First-principles data

crystal; case; method; remark; result
amorphous WO3 with 4.1 OH per nm² (a model of tungsten's native oxide), carrying the product of O-H* + Mo(NtBu)2(NMe2)2 → O-Mo(NtBu)2(NMe2)* + HNMe2; reaction Mo(NtBu)2(NMe2)* + H2 → MoH(NtBu)2* + HNMe2, 1.46 nm² cell, gas at 10 Pa; transition-state theory on rev-vdW-DF2//r2SCAN+rVV10; "not checked against measurements; one patch of a glass that a learned potential made; the precursor's own reaction is doubtful"; "Arrhenius activation energy of the reaction from the adsorbed state (250 °C) 1.35 eV; log10 of the rate constant of the reaction from the adsorbed state in s⁻¹ (250 °C) -2.1; log10 of the reverse rate constant in s⁻¹ (250 °C) 2.5; log10 of the reaction probability per collision (250 °C) -15.2"
amorphous HfO₂ film surface with an areal OH density of 6.7/nm²; "reaction O-H* + ZrCp(NMe2)3 → O-Zr(C5H5)(NMe2)2* + HNMe2 (ZrCp(NMe2)3 = (cyclopentadienyl)tris(dimethylamido)zirconium) at a full inhibitor layer of (dimethylamino)trimethylsilane (bound by SiMe3(NMe2) + H* → SiC3H9* + C2H7N; 2.5 per nm²), 1.19 nm² cell, gas at 10 Pa"; transition-state theory on HSE06-D3(BJ)//r2SCAN+rVV10; "not checked against measurements; a surface atom is drawn up, over an unknown barrier; an unconfirmed saddle; one patch of a glass that a learned potential made; with estimated vibrations"; "Arrhenius activation energy of the reaction from the adsorbed state (250 °C) 2.17 eV; log10 of the rate constant of the reaction from the adsorbed state in s⁻¹ (250 °C) -11.2; log10 of the reverse rate constant in s⁻¹ (250 °C) 4.6; log10 of the reaction probability per collision (250 °C) -22.6"
dried a-SiO₂ with strained, exposed Si sites and 1.4 free OH/nm²; reaction O-H* + RuCp2 → O-Ru(C5H5)* + CpH (RuCp2 = bis(cyclopentadienyl)ruthenium), 1.45 nm² cell, gas at 10 Pa; transition-state theory on ωB97M-V//r2SCAN+rVV10; "r2SCAN+rVV10 missed its lab check on sticking probabilities; one patch of a glass that a learned potential made; the slab has a lower form"; "Arrhenius activation energy of the reaction from the adsorbed state (250 °C) 2.19 eV; log10 of the rate constant of the reaction from the adsorbed state in s⁻¹ (250 °C) -9.0; log10 of the reverse rate constant in s⁻¹ (250 °C) 6.3; log10 of the reaction probability per collision (250 °C) -18.9"
bare Cu(111); "reaction Ru(tmm)(CO)3 → Ru(CO)3* + tmm* (Ru(tmm)(CO)3 = tricarbonyl(trimethylenemethane)ruthenium) at a full inhibitor layer of 1,3-diisopropylimidazol-2-ylidene (bound by IiPr → IiPr*; 1.3 per nm²), 1.48 nm² cell, gas at 10 Pa"; transition-state theory on r2SCAN+rVV10; "not checked against measurements; from a constrained structure, not a true saddle; the top may be a constrained point on the way into the layer; with estimated vibrations"; "Arrhenius activation energy of the reaction from the adsorbed state (250 °C) 1.17 eV; log10 of the prefactor of the reaction from the adsorbed state in s⁻¹ (250 °C) 12.1; log10 of the rate constant of the reaction from the adsorbed state in s⁻¹ (250 °C) 0.8; log10 of the reverse rate constant in s⁻¹ (250 °C) -2.7; log10 of the reaction probability per collision (250 °C) -13.2"
clean tungsten (110) surface; "reaction Ru(EtCp)2 → C14H17Ru* + H* (by C-H scission; Ru(EtCp)2 = bis(ethylcyclopentadienyl)ruthenium) at a full inhibitor layer of aniline (bound by aniline → C6H6N* + ½ H2; 2.7 per nm²), less one molecule per cell,, 1.48 nm² cell, gas at 10 Pa"; transition-state theory on r2SCAN+rVV10; "not checked against measurements; a higher saddle may lie on the way; a spectator ligand has slipped on or left its metal; an unconfirmed saddle; with estimated vibrations"; "Arrhenius activation energy of the reaction from the adsorbed state (250 °C) 0.47 eV; log10 of the prefactor of the reaction from the adsorbed state in s⁻¹ (250 °C) 12.6; log10 of the rate constant of the reaction from the adsorbed state in s⁻¹ (250 °C) 8.1; log10 of the reverse rate constant in s⁻¹ (250 °C) 4.3; log10 of the reaction probability per collision (250 °C) -0.6"
clean TiN (100) facet; "reaction [C4H11O3Si]* + Mo(CO)6 → [C4H11O3Si]Mo(CO)5* + CO at a full inhibitor layer of butyltrihydroxysilane (bound by Si(nBu)(OH)3 → SiC4H11O3* + ½ H2; 5.6 per nm²), 1.78 nm² cell, gas at 10 Pa"; transition-state theory on optB88-vdW//r2SCAN+rVV10; "not checked against measurements; from a constrained structure, not a true saddle; with estimated vibrations"; "Arrhenius activation energy of the reaction from the adsorbed state (250 °C) 6.59 eV; log10 of the rate constant of the reaction from the adsorbed state in s⁻¹ (250 °C) -52.9; log10 of the reaction probability per collision (250 °C) -66.2"
clean molybdenum (110) surface; "reaction MoO2Cl2 → MoO2Cl2* (between the inhibitors) at a full inhibitor layer of CF3C2H4SH (bound by CF3C2H4SH → C3H4SF3* + ½ H2; 5.9 per nm²), less one molecule per cell,, 1.54 nm² cell, gas at 10 Pa"; transition-state theory on r2SCAN+rVV10; "not checked against measurements; from a constrained structure, not a true saddle; the reference layer relaxed to a lower form; the top may be a constrained point on the way into the layer; with estimated vibrations"; "Arrhenius activation energy of the reaction from the adsorbed state (400 °C) 0.59 eV; log10 of the prefactor of the reaction from the adsorbed state in s⁻¹ (400 °C) 12.2; log10 of the rate constant of the reaction from the adsorbed state in s⁻¹ (400 °C) 7.8; log10 of the reverse rate constant in s⁻¹ (400 °C) -9.1; log10 of the reaction probability per collision (400 °C) -6.3"
clean ruthenium (0001) surface; "reaction Ru(tmm)(CO)3 → Ru(tmm)(CO)2* + CO* (Ru(tmm)(CO)3 = tricarbonyl(trimethylenemethane)ruthenium) at a full inhibitor layer of (dimethylamino)trimethylsilane (bound by SiMe3(NMe2) → SiC5H14N* + ½ H2; 1.9 per nm²), 1.57 nm² cell, gas at 10 Pa"; transition-state theory on optB88-vdW//r2SCAN+rVV10; "not checked against measurements; from a constrained structure, not a true saddle; the inhibitors move aside, over an unknown barrier; the inhibitors turn to a higher form, which may not be needed; the top may be a constrained point on the way into the layer; with estimated vibrations"; "Arrhenius activation energy of the reaction from the adsorbed state (250 °C) 1.17 eV; log10 of the rate constant of the reaction from the adsorbed state in s⁻¹ (250 °C) 0.8"
a-Al₂O₃ surface covered with fluorine at 7.2 atoms/nm²; reaction HfCl4 → HfCl3* + Cl*, 1.11 nm² cell, gas at 10 Pa; transition-state theory on r2SCAN+rVV10; "this method missed its lab check on sticking probabilities; an unconfirmed saddle; includes a rearrangement of the surface; one patch of a glass that a learned potential made; the slab has a lower form; with estimated vibrations"; "Arrhenius activation energy of the reaction from the adsorbed state (250 °C) 0.18 eV; log10 of the prefactor of the reaction from the adsorbed state in s⁻¹ (250 °C) 13.4; log10 of the rate constant of the reaction from the adsorbed state in s⁻¹ (250 °C) 11.7"
amorphous Si3N4 with 4.3 NH2 and 4.3 NH per nm²; "reaction [C8H17O3P]H* + HfCp(NMe2)3 → [C8H17O3P]Hf(C5H5)(NMe2)2* + HNMe2 (HfCp(NMe2)3 = (cyclopentadienyl)tris(dimethylamido)hafnium) at a full inhibitor layer of octylphosphonic acid (bound by OctPO3H2 + NH2* → PC8H18O3* + NH3; 4.3 per nm²), less one molecule per cell,, 1.16 nm² cell, gas at 10 Pa"; transition-state theory on HSE06-D3(BJ)//r2SCAN+rVV10; "not checked against measurements; its edge-sharing tetrahedra may be unusually reactive; one patch of a glass that a learned potential made; the reference layer relaxed to a lower form; the slab has a lower form; with estimated vibrations"; "Arrhenius activation energy of the reaction from the adsorbed state (250 °C) 1.88 eV; log10 of the rate constant of the reaction from the adsorbed state in s⁻¹ (250 °C) -9.2; log10 of the reverse rate constant in s⁻¹ (250 °C) -3.7; Arrhenius activation energy of desorption of the gaseous product (250 °C) 0.63 eV; log10 of the rate constant of desorption of the gaseous product in s⁻¹ (250 °C) 12.3; log10 of the reaction probability per collision (250 °C) -22.7"
AlN(0001) surface terminated by NH₂ on three quarters of the top Al and by NH₃ on the remaining quarter; reaction Mo(PhEt)2 → Mo(PhEt)* + PhEt (Mo(PhEt)2 = bis(ethylbenzene)molybdenum), 1.00 nm² cell, gas at 10 Pa; transition-state theory on optB88-vdW//r2SCAN+rVV10; "r2SCAN+rVV10 missed its lab check on sticking probabilities; a higher saddle may lie on the way; a lower path may exist; an unconfirmed saddle; from a constrained structure, not a true saddle; the polar slab has an unscreened field"; "Arrhenius activation energy of the reaction from the adsorbed state (250 °C) 1.95 eV; log10 of the rate constant of the reaction from the adsorbed state in s⁻¹ (250 °C) -4.5"
a-MoO₃ surface (4.1 OH nm⁻²) representing the native oxide of molybdenum; "reaction Ru(tmm)(CO)3 → Ru(tmm)(CO)2* + CO (Ru(tmm)(CO)3 = tricarbonyl(trimethylenemethane)ruthenium) at a full inhibitor layer of aniline (bound by aniline + OH* → C6H6N* + H2O; 2.7 per nm²), 1.46 nm² cell, gas at 10 Pa"; transition-state theory on r2SCAN+rVV10; "not checked against measurements; from a constrained structure, not a true saddle; one patch of a glass that a learned potential made; with estimated vibrations"; "Arrhenius activation energy of the reaction from the adsorbed state (250 °C) 1.84 eV; log10 of the prefactor of the reaction from the adsorbed state in s⁻¹ (250 °C) 14.0; log10 of the rate constant of the reaction from the adsorbed state in s⁻¹ (250 °C) -3.7; log10 of the reverse rate constant in s⁻¹ (250 °C) 7.6; log10 of the reaction probability per collision (250 °C) -14.8"